DFT results

compound; case; functional; remark; energy as two hydroxyls less that as the whole molecule [eV]
one extra water molecule, undissociated or as two hydroxyl groups, in amorphous In-Zn oxide with In:Zn = 2:1; at a site beside a void where it rests at charge 0 as two hydroxyls, with O bonded to In at 2.26 Å, In at 2.27 Å, In at 2.31 Å, and O bonded to Zn at 1.99 Å, In at 2.18 Å, Zn at 2.25 Å; HSE06 (relaxed in HSE06); "a learned potential made the glass; not checked against measurements, and a related check on crystals missed; one site in one model; the glass itself moved as HSE06 relaxed it"; -0.91
amorphous Ga2O3 after uptake of one water molecule (molecular, or dissociative to give two OH); at a site beside a void where it rests at charge 0 as two hydroxyls, with O bonded to Ga at 1.82 Å, Ga at 2.08 Å, and O bonded to Ga at 1.88 Å, Ga at 1.98 Å; r²SCAN; "a learned potential made the glass; not checked against measurements, and a related check on crystals missed; one site in one model"; -0.41